Computed values

Within r²SCAN+rVV10, the point defect Au_Ag (site 6 of 6) in trigonal Ag2Cu [P3m1, No. 156] (1 in 24) is found to have a substitution energy E_sub of -0.3 eV. The (110) face of cubic CuAuSn [F-43m, No. 216] (8.6 Å film) was studied in HSEsol (remark: doubtful: it includes the strain energy of another functional's geometry), where its surface energy equals 0.9 J/m2. The point defect H_i^0 in trigonal La6RhSn2 [P31m, No. 157] (27-atom cell, from the pure elements) was studied in r2SCAN, where its formation energy E_f equals -1.0 eV. Within r²SCAN+SOC, CaMgSn6 [P4/mmm] is found to have a D(E) averaged from about 0.4 eV below to about 0.4 eV above EF of 0.431 states/eV per atom. The (100) surface of LiBa2AlS4 [P21/m] (13.7 Å film) was studied in r2SCAN, where its ionization energy equals 5.4 eV. A neutral As vacancy (site 5 of 8) in In5Al3As8 [Cm] (32-atom cell, from the pure elements) was studied in PBEsol, where its formation energy E_f equals 2.8 eV. A vanadium atom occupying a Mn lattice site in tetragonal TiNbMnRu [P4mm, No. 99] (1 in 8) was studied in PBEsol, where its substitution energy E_sub equals 0.5 eV. Within r2SCAN, the (11-20) surface of Mn3Fe5 [R-3m] (4.8 Å film) (remark: doubtful: it includes the strain energy of another functional's geometry) is found to have a surface energy of 1.0 J/m2. Within SOGGA, the point defect Cu_i^0 in trigonal SrVZnF6 [P312, No. 149] (27-atom cell) is found to have a total spin magnetic moment of the cell of 7.998 μB and a maximum local spin moment of 2.525 μB. Within r2SCAN, a (100)-oriented film of CePd2Si2 (about 8 Å thick, with Sr for the outermost Ce) is found to have a D(E) averaged from about 0.2 eV below to about 0.2 eV above EF of 0.644 states/eV per atom and a maximum local spin moment of 0.757 μB. Within HSE12s, the point defect V_Te^0 in a sheet of ZrTe (36-atom cell) (remark: doubtful) is found to have an EA of 3.8 eV. Within SevenNet-l3i5+D3(BJ) (machine-learned potential), the (010) face of orthorhombic ordered Cd0.2Hg0.8Te [Imm2, No. 44] (11.5 Å film) is found to have a surface energy of 0.3 J/m2. The point defect Fe_Si (site 2 of 2) in orthorhombic SiO2 [P212121, No. 19] (1 in 8) was studied in PBEsol+U, where its total spin magnetic moment of the cell equals 4 μB and its maximum local spin moment equals 3.550 μB. Within r²SCAN+rVV10, the point defect V_O^0 (next to 2 Mn and 1 Pd) in monoclinic MnPdO4 [P21/c, No. 14] (36-atom cell, from the pure elements) (remark: doubtful: it includes the strain energy of another functional's geometry) is found to have a formation energy E_f of 2.4 eV. The (110) face of tetragonal Ag4Cu [P4/mmm, No. 123] (8.0 Å film) was studied in r2SCAN, where its mean nearest-neighbour (NN) spacing equals 2.737 Å, its extent of the slab's atomic coordinates along the surface normal equals 6.149 Å and its minimum atomic pair distance r_min equals 2.572 Å. Within HSE06, the (010) face of monoclinic Sn2Te5 [C2/m, No. 12] (6.4 Å film) is found to have an EA of 4.4 eV. Within PET-OMat-S (machine-learned potential), rhombohedral SrZn2In [R3m, No. 160] is found to have a single-crystal elastic constant C44 of 19.99 GPa, a Poisson's ratio (Hill) of 0.276, a polycrystalline longitudinal sound velocity of 3.485 km/s, an aggregate shear-wave velocity VS of 1.939 km/s and a Debye temperature derived from elastic moduli of 217.3 K. Within TM, Zn substituting for B (next to 2 N) in B5N2P2As [I-4m2] (1 in 25) (remark: doubtful: it includes the strain energy of another functional's geometry) is found to have a substitution energy E_sub of 0.4 eV. Within rev-vdW-DF2, the (100) face of orthorhombic K3F2Br [Immm, No. 71] (12.8 Å film) is found to have an ionization energy of 5.1 eV. Within r2SCAN, the (010) face of orthorhombic CrIr5 [Cmmm, No. 65] (22.7 Å film) is found to have a total magnetic moment per atom of 0.2 Bohr magnetons per atom. The point defect N_O in rutile RuO2 (1 in 16) was studied in SevenNet-l3i5 (machine-learned potential), where its substitution energy E_sub equals 2.8 eV. Within PET-OMAD-S (machine-learned potential), Mg3HfAu4 [P4/mmm] is found to have a single-crystal elastic constant C44 of 58.36 GPa and a Poisson's ratio (Hill) of 0.346. inverse Heusler Fe2CoGe was studied in PBEsol+DMFT, where its long-time d-shell moment in the paramagnet (maximum over sites) equals 2.460 μB and its maximum equal-time d-shell moment equals 2.684 μB. Within MACE-MPA-0 (machine-learned potential), the point defect V_Ni^0 in hexagonal LaNiGa [P63/mmc, No. 194] (24-atom cell, from the pure elements) is found to have a formation energy E_f of 1.1 eV. Within HSE06, GaAlTe3 [Cc] is found to have a mean Te–neighbor distance (2 nearest neighbors) of 2.631 Å. trigonal Li2CrO2F [P-3m1, No. 164] was studied in r²SCAN+rVV10 (remark: not the ground state), where its maximum local spin moment equals 2.574 μB. The point defect Ge_Al in tetragonal Zn3Al [I4/mmm, No. 139] (1 in 8) was studied in MS0 (remark: doubtful: it includes the strain energy of another functional's geometry), where its substitution energy E_sub equals 0.5 eV. Within LDA, a sheet of SbTeBr [P3m1] (2 layers) is found to have a mh* (harmonic average over directions) of 0.928 m_0. Within PBEsol, triclinic CsVSSe2 [P-1, No. 2] is found to have a lowest ω_opt(Γ) (< 0 if imaginary) of 42.51 cm-1. Within r²SCAN+rVV10, the point defect Pd_Ni in orthorhombic Mg2NiO4 [Imma, No. 74] (1 in 8) is found to have a substitution energy E_sub of 0.9 eV. The (100) face of tetragonal CsRbH2Cl4 [I422, No. 97] (3.6 Å film) was studied in PBEsol, where its calculated energy gap equals 5.3 eV. Within rVV10, a 2D form of monoclinic V2Se3 [C2/m, No. 12] (2 layers) is found to have an energy of cleavage of 0.5 J/m2.